Computed values

Compound & Symmetry & Case & Theory & Remark & Result \\
\hline
beta-Ga2O3 & C2/m & C on O's site next to a vacancy of O, on the O site with 4 Ga neighbours at a mean 2.01 Å and the O site with 3 Ga neighbours at a mean 1.87 Å, net spin 1 μB at charge +3 and 0 μB at charge +2 & r2SCAN & one charge is never the lowest (negative U); the pair isn't bound at some charges; the host also self-traps holes; from an extrapolated curve; such barriers missed their lab check, and real ones can be far lower & Marcus capture barrier (hole capture at charge +2) 0.12 eV \\
reaction Ru(chd)(cymene)* → Ru(chd)(cyclo[C(CH(CH$_{2}$)(CH$_{3}$))CHCHC(CH$_{3}$)CHCH])* + H* on ruthenium(10$\bar{1}$5) covered beforehand with 5.9 CO per nm² & - & 1.69 nm² cell, chd: 1,3-cyclohexadiene, cymene: p-cymene & optB88-vdW//rev-vdW-DF2 & the same calculation in rev-vdW-DF2 missed its lab check on clean surfaces' barriers; an adsorbate's ring lies on the surface, and has nearly left its metal & activation barrier from the adsorbed reactant 0.99 eV \\
indium gallium oxide (amorphous, 1 In per 5 Ga) & - & O atom (neighbours Ga at 1.84 Å (which has 4 O), Ga at 1.96 Å (5 O), In at 2.12 Å (5 O)), defect-free, quenched sample 7 & LAK ΔSCF on r2SCAN geometries & not checked against measurements; a learned potential made the glass & core-level O 1s binding-energy shift (relative to its element's mean in the defect-free film) -0.25 eV \\
gas-phase reaction Ti(NH2)(OMe)3 → Ti(OMe)3 + NH2 & - & - & a collision-limit estimate on CCSD(T)//PBE0-D3(BJ) & not checked against measurements & log10 of an upper bound on the high-pressure rate constant in s⁻¹ (200 °C) -18.5; log10 of an upper bound on the high-pressure rate constant in s⁻¹ (300 °C) -12.0; log10 of an upper bound on the high-pressure rate constant in s⁻¹ (400 °C) -7.5 \\
β-ZrF4(100) & - & ligand transfer F* + Al(CH3)3 → CH3* + AlF(CH3)2, which hands CH3 to a top Zr atom (originally bonded to 6 F; already with 1 CH3 in place of as many F), 1.54 nm² cell & rev-vdW-DF2//r2SCAN+rVV10 & r2SCAN+rVV10 missed its lab check on barriers; a lower path may exist & activation barrier (from the adsorbed state) 0.53 eV; transition-state energy (relative to the separated reactants) -0.33 eV; reverse barrier (from the adsorbed products) 0.10 eV \\
diffusion of the interstitial O along the coherent interface of C54 TiSi2(001) with O-terminated α-quartz SiO2(0001) & - & matched at 1:1 surface cells, rotated by 0.1°, SiO2 strained by -2.9% and -3.4%, with a the shortest axis and c the longest & PBEsol & the same calculation in r2SCAN missed its lab check; an idealized interface & migration barrier (along [110]) 1.39 eV; migration barrier (in the plane, perpendicular to [110]) 1.39 eV; migration barrier in the easiest direction minus the bulk's 1.04 eV; migration barrier in the easiest direction minus the bulk's, plus the segregation energy -1.63 eV \\
bare Mo(110) & - & band of the antisymmetric Mo-O stretch of O bonded to three Mo (the lower in wavenumber of 2 such; one mode per cell) at the reacting site after the step OH* → O* + H* (earlier: OH is adsorbed alone), 1.1 nm² cell & r2SCAN+rVV10 & the product may have lower forms & mean length of the stretching bonds 2.058 Å; Cartesian force constant between the bond's two atoms (along the bond) 8.0 eV/Å² \\
slab model of the orthorhombic Pca21 Hf$_{0.5}$Zr$_{0.5}$O$_{2}$ (101) surface (free-standing, 8 cation layers) & - & polar axis c, Hf and Zr in alternate planes, at +3% biaxial strain, with 1 × (OH⁻ added on the positive face and H⁺ added on the negative face) per 39 Å² cell & LDA on r2SCAN+rVV10 geometries & not checked against measurements; includes the effect of the field from its faces' net charge; the bare film is only metastable & energy change from the bare film (per pair of charges put on the faces, taking up H2O, negative if favorable) -2.389 eV \\
indium gallium oxide (amorphous, 1 In per 1 Ga) & - & In atom (bonded to 6 O at 2.09 to 2.35 Å), defect-free, quenched sample 7 & LAK on r2SCAN geometries & such values missed their lab check, which had only other elements; a learned potential made the glass & quadrupole coupling C_Q of ¹¹⁵In -197 MHz \\
(111)B-oriented InAs with a clean 2×2 surface & - & reaction GaCl3(g) → GaCl2* + Cl* (dissociative adsorption) at two atoms of one trimer (bare As and bare As), 1.92 nm² cell & r2SCAN+rVV10 & not checked against measurements & adsorption energy before reaction (negative if bound) -1.03 eV; reaction energy (from the separated reactants to the product) -0.45 eV \\
gallium zinc oxide (amorphous, 1 Ga per 5 Zn) & - & Zn atom (bonded to 3 O and 1 H; to 4 O without the defect; 1.75 Å from the defect) at an O vacancy holding one H (charge +1; as H on metal; the missing O was bonded to 5 Zn; nearest metals Zn at 2.1 Å, Zn at 2.1 Å, Zn at 2.4 Å, Zn at 2.4 Å and Zn at 2.8 Å) & HSE06 on r2SCAN geometries & such values missed their lab check; a learned potential made the glass & quadrupole coupling C_Q of ⁶⁷Zn 17.1 MHz \\
tetragonal (P42/nmc) HfO2 with Sc on 12.5% of the cation sites and compensating vacancies on 3.12% of the O sites & - & clamped to the polar phase's (001) plane at 0% biaxial strain, in its own lowest orientation, one quasi-random Hf28Sc4O62 cell & r2SCAN+rVV10 & not checked against measurements; the tetragonal cell is distorted, and is tetragonal only on average & mean optical permittivity 4.66 \\
clean strained-Ge (001) surface (2×1, −3.0% in-plane strain) & - & neutral B atom on Ge's site, 1.20 nm² cell & r2SCAN+rVV10 & this method missed its lab check; includes a rearrangement of the surface & segregation energy from the ninth atomic layer to the second atomic layer (negative if favourable) 0.07 eV \\
fluorinated monoclinic HfO$_{2}$($\bar{1}$11) surface (18.3 F/nm²) & - & C atom (bonded to 2 H, N and C; C-N 1.48 Å, C-C 1.52 Å) of intact adsorbed Hf(NEtMe)4, coverage 0.76 per nm² & PBEsol ΔSCF on r2SCAN+rVV10 geometries & its lab check passed, but had no case like this; the surface is metastable, as it has a lower form; a bond of the surface opens & core-level C 1s binding energy (from the vacuum level of the adsorbate-free surface, calibrated to one measured line) 292.34 eV \\
single Hf atom adsorbed on clean TiC(100) & - & - & rev-vdW-DF2 & the same calculation in r2SCAN+rVV10 missed its lab check on metal adatoms & adsorption energy from the free atom (negative if bound) -4.787 eV \\
indium zinc oxide (amorphous, 2 In per 1 Zn) & - & O atom (neighbours Zn at 1.98 Å (which has 4 O), In at 2.10 Å (6 O), Zn at 2.11 Å (5 O), In at 2.15 Å (7 O)), defect-free, quenched sample 4 & LAK ΔSCF on r2SCAN geometries & not checked against measurements; a learned potential made the glass & core-level O 1s binding-energy shift (relative to its element's mean in the defect-free film) -0.28 eV \\
bridged organosilica glass (SiCOH) with 25% CH$_{2}$ and 75% O bridges (simulated as Si$_{32}$C$_{16}$O$_{48}$H$_{32}$) & - & reaction Si-O + H2S → Si-SH + H-O of one molecule with one Si-O bond, at one 1.62 Å bond picked for a low product, with the attacked Si bonded to 4 O, and the leaving O to 2 Si at an angle of 131° to the bond & PBE0-D3(BJ) on r2SCAN+rVV10 geometries & the same calculation in r2SCAN+rVV10 missed its lab check on reaction energies; the glass is a bond-switching model & reaction energy (from the free gas and the empty glass, negative if favourable) 0.26 eV \\
a-InGaZnO (In:Ga:Zn = 1:3:2) & - & O atom (neighbours Ga at 1.82 Å (which has 3 O), Ga at 1.89 Å (4 O), Zn at 2.00 Å (3 O); 2.74 Å from the defect) with the most spin in its sphere at an O vacancy with one H 4.2 Å away (charge 0; as H on metal; the missing O was bonded to 2 In and 1 Ga; the metals nearest to the vacant site are Ga at 1.9 Å, Zn at 1.9 Å, Zn at 2.3 Å, In at 3.1 Å and Ga at 3.8 Å) & r2SCAN & not checked against measurements; a learned potential made the glass; this form is never the stable one in HSE06 & isotropic ¹⁷O hyperfine coupling -69.0 MHz; principal ¹⁷O hyperfine value (smallest in size) -48.0 MHz; principal ¹⁷O hyperfine value (middle in size) -49.0 MHz; principal ¹⁷O hyperfine value (largest in size) -111 MHz \\
bixbyite scandium(III) oxide & - & Al–F complex (Al$_{\mathrm{Sc}}$–F$_{\mathrm{O}}$), charge +1, C1 symmetry, atom: the defect's Al, with 5 O and 1 F as neighbours & r2SCAN & - & single-atom (Einstein) wavenumber (stiffest axis, with all other atoms held) 417 cm-1; single-atom (Einstein) wavenumber (middle axis, with all other atoms held) 403 cm-1; single-atom (Einstein) wavenumber (softest axis, with all other atoms held) 356 cm-1 \\
GaAlAs$_{2}$:Te (P-4m2, [Te] = 6.8×10²⁰ cm⁻³, 3.12% of As sites) & - & ordered alloy, periodic array of neutral dopants, at the undoped r2SCAN lattice, no spin-orbit coupling & TASK on r2SCAN geometries & not checked against measurements & band velocity relative to the undoped band's (corrected for the array's band folding, at the Fermi surface) 1; spectral weight kept by the unfolded band (at the Fermi surface) 98 %; share of the band on Te (at the Fermi surface) 2.9 %; share of the band on the replaced atom before doping (at the Fermi surface) 1.2 % \\
the third transition state in the aqueous cleavage of the In-O bond of InCl2(H2O)-OIn(OH)2(H2O) (a cluster model of In2O3) by H2O2 (keeping its O-O bond) & - & 3 further explicit waters, etchant at 1 mol/L, a path on which the metal first binds the new group; at this point: In-O breaks & B3LYP-D4/C-PCM & - & In-O distance (bond to the leaving group) 3.036 Å; magnitude of the imaginary frequency 84 cm-1 \\
B diffusion along the coincidence interface of Rh(111) with two sheets of graphene & - & matched at 13:16 surface cells, rotated by 13.9°, graphene strained by -1.6% and -1.6% & RPBE+D4 & the same calculation in r2SCAN missed its lab check; an idealized interface; its electronic state is unsure; its dispersion energy is unsure & segregation energy from its most stable site in bulk Rh (negative if bound) -0.70 eV \\
reaction MoOCl$_{4}$* → MoCl$_{4}$* + O* on Si-terminated Mo$_{3}$Si(110) precovered with 3.0 N(CH$_{3}$)$_{2}$ per nm² & - & 1.35 nm² cell & optB88-vdW//rev-vdW-DF2 & the same calculation in rev-vdW-DF2 missed its lab check on clean surfaces' barriers; the barrier may be too high, as the path starts above the reactants' lowest state; the saddle has no imaginary mode on a rigid slab; the layer rearranges into a higher form than its reference, and a lower one may exist & activation barrier from the adsorbed reactant 0.51 eV; energy of the transition state relative to the gas-phase reactant -2.78 eV; energy of the transition state less that on the clean surface, both relative to the gas 0.26 eV \\
a-InGaZnO (In:Ga:Zn = 1:4:1) & - & O atom (bonded to 1 In and 2 Ga; 2.72 Å from the defect) at an O vacancy holding one H (charge -1; as H on metal; the missing O was bonded to 1 In, 1 Ga and 1 Zn; nearest metals Zn at 2.2 Å, Ga at 2.2 Å, In at 2.5 Å, Ga at 2.8 Å and Zn at 3.1 Å) & HSE06 on r2SCAN geometries & such values missed their lab check; a learned potential made the glass; it may ionize in a larger cell; metals trap two of the electrons, and in HSE06 such forms are almost never as stable as charge +1 & quadrupole coupling C_Q of ¹⁷O 4.96 MHz \\
Ga vacancy near the interface of Si$_{3}$N$_{4}$ on the polar faces of Al$_{0.25}$Ga$_{0.75}$N & - & 5.8 Å into the Al0.25Ga0.75N from interface 1, the metal face, (0001), of Al0.25Ga0.75N against Si3N4, at a site bonded to 4 N & HISS & one site in one model; the same calculation in HSE06 missed its lab check & transition level above valence band of Al0.25Ga0.75N (0/-1) 1.88 eV; transition level above valence band of Al0.25Ga0.75N (-1/-2) 2.47 eV; transition level above valence band of Al0.25Ga0.75N (-2/-3) 2.96 eV \\
gallium(III) arsenide (GaAs) & - & Ta at an interstitial site (Ta$_{\mathrm{i}}$), in its lowest form at each charge & HSE06 & - & change in formation energy at a hydrostatic volume change of -1.5% (charge 0) 84 meV; change in formation energy at -2% biaxial strain in the (001) plane in the most favourable orientation (charge 0) 106 meV; change in formation energy at -1% strain under uniaxial stress along [110] in the most favourable orientation (charge 0) 10 meV \\
post-reaction complex of the silylation InF$_{3}$ + SiH$_{2}$Cl$_{2}$ → In(SiHCl$_{2}$)F$_{2}$ + HF in the gas phase & - & singlet & ωB97X-D3(BJ) & - & entropy at 298 K and 1 bar relative to the separated reactants -138.0 J/(mol K); F-H distance (additional bond between the two reactants) 1.47 Å; F-H Mayer bond order (additional bond between the two reactants) 0.19; total Hirshfeld charge on the first reactant's atoms -0.21 e \\
Mn at the coincidence interface of Ir(111) with N-terminated TiN(111) & - & one solute atom per 1.02 nm², matched at 16:13 surface cells, rotated by 13.9°, TiN strained by 0.8% and 0.8% & RPBE & not checked against measurements; an idealized interface, with no sites tried inside the TiN & segregation energy from a substitutional site in bulk Ir (negative if bound) (most stable site) -0.61 eV \\
elemental silver (Ag) & Fm$\bar{3}$m & free-standing (111) nanofilm (thickness 0.71 nm), 3 atomic layers, with 6.9 Cl atoms/nm² adsorbed in an ordered layer on the top face & RPBE on rescaled r2SCAN geometries & not checked against measurements; the adsorbed atoms are so close that they probably repel and overlap & adsorption energy per Cl atom (against ½ Cl2, negative if bound, without zero-point energy) -0.80 eV \\
reaction TaI* → Ta* + I* on Al-terminated Al$_{3}$Ta(110) precovered with 9.3 C per nm² & - & 1.4 nm² cell & optB88-vdW//rev-vdW-DF2 & the same calculation in rev-vdW-DF2 missed its lab check on clean surfaces' barriers; the surface itself rearranges; the layer rearranges into a lower form than its reference; the layer has a lower arrangement that the search missed; counts from the reactant's rearranged layer; the search may have missed a lower arrangement of the layer; may include a further rebuilding of the surface & activation barrier from the adsorbed reactant 0.63 eV \\
hydroxyl-covered anatase TiO$_{2}$(001) with a terminal OH density of 4.7 × 10¹⁴ cm⁻² & - & Ti atom (in C2H7O3Ti; bonded to 3 O, and to 2 O of the surface) of the adsorbed product of the step O-Ti(OMe)3* + H2O → O-Ti(OH)(OMe)2* + MeOH (earlier: Ti(OMe)4 monomer binds at O-H and loses OMe as MeOH), coverage 0.78 per nm² & HSE06 ΔSCF on r2SCAN+rVV10 geometries & its lab check passed, but had no case like this; the real surface's full reconstruction is left out; its calibration, in a metal, may not carry over; the product may have lower forms; less sure for a transition metal in a compound & core-level Ti 2p3/2 binding energy (from the vacuum level of the adsorbate-free surface, calibrated to one measured line) 463.30 eV \\
RhCl(CO)$_{2}$(a) → RhCl(CO)(a) + CO(a) on Rh(211) precovered with 7.5 × 10¹⁴ NH/cm² & - & 1.07 nm² cell & r2SCAN+rVV10//rev-vdW-DF2 & the same calculation in rev-vdW-DF2 missed its lab check on clean surfaces' barriers; the layer rearranges into a higher form than its reference, and a lower one may exist; the slab's lower magnetic state isn't used & energy of the transition state relative to the gas-phase reactant -3.51 eV; energy of the transition state less that on the clean surface, both relative to the gas 1.37 eV \\